transition-state theory on r²SCAN+rVV10 predicts that the reaction HfCp(NMe2)3 → Hf(C5H5)(NMe2)2* + NMe2* (HfCp(NMe2)3 = (cyclopentadienyl)tris(dimethylamido)hafnium) at a full inhibitor layer of benzenethiol (bound by PhSH → C6H5S* + ½ H2; 1.9 per nm²) on pristine Ru(0001) (in-plane cell area 1.57 nm², pressure of the gas 10 Pa) (remark: not checked against measurements; the inhibitors move aside, over an unknown barrier; with estimated vibrations) has a log₁₀ of the Arrhenius prefactor for the surface reaction starting from the adsorbed state, in s⁻¹, at 250 °C of 8.4 and a log10 of the first-order rate constant for reaction of the adsorbed species, in s⁻¹, at 250 °C of -10.9.
transition-state theory on r²SCAN+rVV10 predicts that the reaction Hf(OiPr)4 → C12H27HfO4* + H* (by C-H scission; Hf(OiPr)4 = tetraisopropoxohafnium) at a full inhibitor layer of acetylacetone (enol) (bound by Hacac → C5H7O2* + ½ H2; 2.7 per nm²) on bare Cu(111) (1.48 nm² cell, gas at 10 Pa) (remark: not checked against measurements; an unconfirmed saddle; the inhibitors move aside, over an unknown barrier; with estimated vibrations) has a log₁₀ of the Arrhenius prefactor for the surface reaction starting from the adsorbed state, in s⁻¹, at 250 °C of 13.7 and a log10 of the first-order rate constant for reaction of the adsorbed species, in s⁻¹, at 250 °C of 4.6.
transition-state theory on r²SCAN+rVV10 predicts that the reaction HfCl4 → HfCl3* + Cl* at a full inhibitor layer of 1,2,4-triazole (bound by triazole + OH* → C2H2N3* + H2O; 4.2 per nm²) on a-HfO$_2$ slab with 6.7 surface OH per nm² (in-plane cell area 1.19 nm², pressure of the gas 10 Pa) (remark: not checked against measurements; one patch of a glass that a learned potential made; with estimated vibrations) has a log₁₀ of the Arrhenius prefactor for the surface reaction starting from the adsorbed state, in s⁻¹, at 250 °C of 12.7 and a log10 of the first-order rate constant for reaction of the adsorbed species, in s⁻¹, at 250 °C of -9.0.
transition-state theory on r²SCAN+rVV10 predicts that the reaction [C4H9S]* + Ru(tmm)(CO)3 → [C4H9S]Ru(tmm)(CO)2* + CO (Ru(tmm)(CO)3 = tricarbonyl(trimethylenemethane)ruthenium) at a full inhibitor layer of butanethiol (bound by BuSH + OH* → C4H9S* + H2O; 5.7 per nm²), less one molecule per cell, on (0001) surface of wurtzite CoO bearing 5.7 bridging OH groups per square nanometre, representing cobalt native oxide (in-plane cell area 1.40 nm², pressure of the gas 10 Pa) (remark: not checked against measurements; from a constrained structure, not a true saddle; with estimated vibrations) has a log₁₀ of the Arrhenius prefactor for the surface reaction starting from the adsorbed state, in s⁻¹, at 250 °C of 13.0 and a log10 of the first-order rate constant for reaction of the adsorbed species, in s⁻¹, at 250 °C of -27.3.
transition-state theory on r²SCAN+rVV10 predicts that the reaction Ru(chd)(CO)3 → C9H7O3Ru* + H* (by C-H scission; Ru(chd)(CO)3 = tricarbonyl(1,3-cyclohexadiene)ruthenium) on a-WO$_3$ surface (4.1 OH nm⁻²) representing the native oxide of tungsten (in-plane cell area 1.46 nm², pressure of the gas 10 Pa) (remark: this method missed its lab check on sticking probabilities; a higher saddle may lie on the way; an unconfirmed saddle; an upper limit; one patch of a glass that a learned potential made; with estimated vibrations) has a log₁₀ of the Arrhenius prefactor for the surface reaction starting from the adsorbed state, in s⁻¹, at 250 °C of 11.8 and a log10 of the first-order rate constant for reaction of the adsorbed species, in s⁻¹, at 250 °C of -7.7.
transition-state theory on r²SCAN+rVV10 gives the reaction AlH3(NMe3) → AlH3* + NMe3 (AlH3(NMe3) = trihydrido(trimethylamine)aluminium) on a-SiO$_2$ slab with 4.1 surface OH per nm² (in-plane cell area 1.45 nm², pressure of the gas 10 Pa) (remark: this method missed its lab check on sticking probabilities; one patch of a glass that a learned potential made; the saddle may be that of another motion; the slab has a lower form) a log₁₀ of the Arrhenius prefactor for the surface reaction starting from the adsorbed state, in s⁻¹, at 250 °C of 13.2 and a log10 of the first-order rate constant for reaction of the adsorbed species, in s⁻¹, at 250 °C of 4.6.
transition-state theory on r²SCAN+rVV10 gives the reaction [C2H5O]* + Mo(cht)(CO)3 → [C2H5O]Mo(cht)(CO)2* + CO (Mo(cht)(CO)3 = tricarbonyl(cycloheptatriene)molybdenum) at a full inhibitor layer of ethanol (bound by EtOH → C2H5O* + ½ H2; 6.7 per nm²), less one molecule per cell, on bare W(110) (1.48 nm² cell, gas at 10 Pa) (remark: not checked against measurements; from a constrained structure, not a true saddle; other bonds change too; the reference layer relaxed to a lower form; the top is only an upper limit; the top may be a constrained point on the way into the layer; with estimated vibrations) a log₁₀ of the Arrhenius prefactor for the surface reaction starting from the adsorbed state, in s⁻¹, at 250 °C of 9.8 and a log10 of the first-order rate constant for reaction of the adsorbed species, in s⁻¹, at 250 °C of -3.1.
transition-state theory on r²SCAN+rVV10 predicts that the reaction GeCl4 → GeCl3* + Cl* (opening one of the surface's Si-Ge bonds) on Si0.5Ge0.5(100)-(2×1), with one H on each dimer atom (1.22 nm² cell, gas at 10 Pa) (remark: this method missed its lab check on sticking probabilities; a lower path may exist; an upper limit; one random arrangement of the alloy; other bonds change too; with estimated vibrations) has a log₁₀ of the Arrhenius prefactor for the surface reaction starting from the adsorbed state, in s⁻¹, at 250 °C of 12.4 and a log10 of the first-order rate constant for reaction of the adsorbed species, in s⁻¹, at 250 °C of -2.7.
transition-state theory on r²SCAN+rVV10 gives the reaction RuO4 → RuO3* + O* at a full inhibitor layer of 1,2,4-triazole (bound by triazole → C2H2N3* + ½ H2; 5.6 per nm²) on bare TiN(100) slab (in-plane cell area 1.78 nm², pressure of the gas 10 Pa) (remark: not checked against measurements; from a constrained structure, not a true saddle; the top may be a constrained point on the way into the layer; with estimated vibrations) a log₁₀ of the Arrhenius prefactor for the surface reaction starting from the adsorbed state, in s⁻¹, at 250 °C of 11.1, a log10 of the first-order rate constant for reaction of the adsorbed species, in s⁻¹, at 250 °C of 1.4 and a log10 of the reverse rate constant in s⁻¹ at 250 °C of -11.7.
transition-state theory on r²SCAN+rVV10 gives the reaction [C2H5O]* + Mo(NtBu)2(NMe2)2 → NMe2* + [C2H5O]Mo(NtBu)2(NMe2) (Mo(NtBu)2(NMe2)2 = bis(tert-butylimido)bis(dimethylamido)molybdenum) at a full inhibitor layer of ethanol (bound by EtOH + OH* → C2H5O* + H2O; 5.4 per nm²), less one molecule per cell, on a-Al$_2$O$_3$ slab with 7.2 surface OH per nm² (in-plane cell area 1.11 nm², pressure of the gas 10 Pa) (remark: not checked against measurements; crowded by its periodic images; from a constrained structure, not a true saddle; one patch of a glass that a learned potential made; the constraint may raise the top; the slab has a lower form; with estimated vibrations) a log₁₀ of the Arrhenius prefactor for the surface reaction starting from the adsorbed state, in s⁻¹, at 250 °C of 10.2 and a log10 of the first-order rate constant for reaction of the adsorbed species, in s⁻¹, at 250 °C of -7.2.
transition-state theory on r²SCAN+rVV10 predicts that the reaction Ru(EtCp)(dmpd) → Ru(EtCp)* + dmpd* (Ru(EtCp)(dmpd) = (2,4-dimethylpentadienyl)(ethylcyclopentadienyl)ruthenium) on bare cubic TaN(100), distorted (in-plane cell area 1.54 nm², pressure of the gas 10 Pa) (remark: this method missed its lab check on sticking probabilities; a higher saddle may lie on the way; a structure isn't fully relaxed; an unconfirmed saddle; crowded by its periodic images; its electronic state is in doubt; the adsorbed molecule has a nearly broken bond; the ideal slab's distortion is peculiar to this cell; with estimated vibrations) has a log₁₀ of the Arrhenius prefactor for the surface reaction starting from the adsorbed state, in s⁻¹, at 250 °C of 13.4 and a log10 of the first-order rate constant for reaction of the adsorbed species, in s⁻¹, at 250 °C of -4.4.
transition-state theory on r²SCAN+rVV10 gives the reaction Ru(EtCp)2 → C14H17Ru* + H* (by C-H scission, on the surface's metal atoms; Ru(EtCp)2 = bis(ethylcyclopentadienyl)ruthenium) at a full inhibitor layer of (dimethylamino)trimethylsilane (bound by SiMe3(NMe2) + H* → SiC3H9* + C2H7N; 2.5 per nm²), less one molecule per cell, on Ru(0001) surface covered by disordered RuO$_2$ with 3.8 OH/nm² (Ru native-oxide model) (in-plane cell area 1.57 nm², pressure of the gas 10 Pa) (remark: not checked against measurements; from a constrained structure, not a true saddle; one patch of a glass that a learned potential made; with estimated vibrations) a log₁₀ of the Arrhenius prefactor for the surface reaction starting from the adsorbed state, in s⁻¹, at 250 °C of 13.5, a log10 of the first-order rate constant for reaction of the adsorbed species, in s⁻¹, at 250 °C of 7.1 and a log10 of the site-normalised forward rate (s⁻¹) at 250 °C, reverse step neglected of 0.6.
transition-state theory on r²SCAN+rVV10 gives the reaction MoF6 → MoF5* + F* at a full inhibitor layer of butanal (bound by butanal → C4H7O* + ½ H2; 5.9 per nm²), less one molecule per cell, on pristine Mo(110) (in-plane cell area 1.54 nm², pressure of the gas 10 Pa) (remark: not checked against measurements; from a constrained structure, not a true saddle; other bonds change too; the adsorbed precursor is ionized, so this holds only at about one per cell; the inhibitors move aside, over an unknown barrier; the top may be a constrained point on the way into the layer; with estimated vibrations) a log₁₀ of the Arrhenius prefactor for the surface reaction starting from the adsorbed state, in s⁻¹, at 400 °C of 12.2 and a log10 of the first-order rate constant for reaction of the adsorbed species, in s⁻¹, at 400 °C of 8.5.
transition-state theory on r²SCAN+rVV10 predicts that the reaction Hf(NMe2)4 → C8H23HfN4* + H* (by C-H scission; Hf(NMe2)4 = tetrakis(dimethylamido)hafnium) at a full inhibitor layer of butylphosphonic acid (bound by BuPO3H2 → PC4H10O3* + ½ H2; 5.4 per nm²), less one molecule per cell, on pristine Co(0001) (in-plane cell area 1.47 nm², pressure of the gas 10 Pa) (remark: not checked against measurements; from a constrained structure, not a true saddle; with estimated vibrations) has a log₁₀ of the Arrhenius prefactor for the surface reaction starting from the adsorbed state, in s⁻¹, at 250 °C of 9.9 and a log10 of the first-order rate constant for reaction of the adsorbed species, in s⁻¹, at 250 °C of -27.9.
transition-state theory on r²SCAN+rVV10 predicts that the reaction Hf(MeCp)2Me2 → Hf(MeCp)2Me* + Me* (Hf(MeCp)2Me2 = dimethylbis(methylcyclopentadienyl)hafnium) on Mo native oxide, modeled as a-MoO$_3$ with 4.1 OH/nm² (in-plane cell area 1.46 nm², pressure of the gas 10 Pa) (remark: this method missed its lab check on sticking probabilities; an upper limit; from a constrained structure, not a true saddle; one patch of a glass that a learned potential made; with estimated vibrations) has a log₁₀ of the Arrhenius prefactor for the surface reaction starting from the adsorbed state, in s⁻¹, at 250 °C of 12.0 and a log10 of the first-order rate constant for reaction of the adsorbed species, in s⁻¹, at 250 °C of 2.7.